Computed values

r2SCAN run on monoclinic O2Zr [P2_1/c, No. 14], point defect Zr_i, net charge 0 e (remark: such values missed their lab check, which had only other elements) finished: initial-state Zr 3d core-level binding energy shift relative to the pristine crystal for an atom 0.0 Å from the defect center = -2.68 eV, initial-state Zr 3d core-level binding energy shift relative to the pristine crystal for an atom 2.6 Å from the defect center = -1.16 eV, initial-state Zr 3d core-level binding energy shift relative to the pristine crystal for an atom 2.8 Å from the defect center = -0.87 eV, zirconium 3d initial-state core-level shift (CLS) in binding energy with respect to the pristine crystal, for the one atom with the lower value among 2 inequivalent types 2.9 Å from the center of the defect = -0.48 eV, Zr 3d BE shift vs. defect-free bulk in the initial-state approximation (single atom 2.9 Å from the defect centre, higher-valued of 2 environments at this distance) = -0.33 eV, initial-state Zr 3d core-level binding energy shift relative to the pristine crystal for an atom 3.0 Å from the defect center = -0.36 eV